DFT results

NiCuIn4 in I422; DFT-PBEsol (remark: doubtful: it includes the strain energy of another functional's geometry); ΔEf: -0.07 eV atom⁻¹
PtNi3Ge4 in P4/mmm; DFT-PBE (remark: doubtful: it includes the strain energy of another functional's geometry); ΔEf: -0.05 eV atom⁻¹
Cs2AuInBr6 in P4/mmm; optB88-vdW; ΔEf: -1.57 eV atom⁻¹
tin dioxide (SnO2) in I-42d; PBE+D3(BJ); ΔEf: -1.30 eV atom⁻¹ [lab value: SnO2 (rutile, P42/mnm): formation enthalpy = -138.8 kcal/mol]
WTaS2Se2 in P-6m2; DFT-PBE (remark: doubtful: it includes the strain energy of another functional's geometry); ΔEf: -0.79 eV atom⁻¹
Pb2ZrSnO6 in Pmm2; DFT-PBE; ΔEf: -1.94 eV atom⁻¹
ordered AlP0.25As0.5Sb0.25 in Cm; DFT-r2SCAN; ΔEf: -0.53 eV atom⁻¹
PbMgSe2 in P3m1; rev-vdW-DF2; ΔEf: -0.82 eV atom⁻¹